Calculations on a substitutional Au atom in diamond-cubic Ge (at the measured lattice, charge 0, spin 1/2, about Cs symmetry, nucleus: Ge with 3 Ge at 2.41 to 2.47 Å and 1 Au at 2.48 Å, 3.89 Å from the atom with the most spin) with DD-PBE0 on HSE06 geometries (remark: sensitive to the k-mesh; rough, as it's sensitive to the k-mesh; the isotropic part lacks core polarization) yield a ⁷³Ge isotropic HF parameter a of 2.37 MHz and an anisotropic ⁷³Ge hyperfine coupling constant b (A∥ = a + 2b) of 0.28 MHz.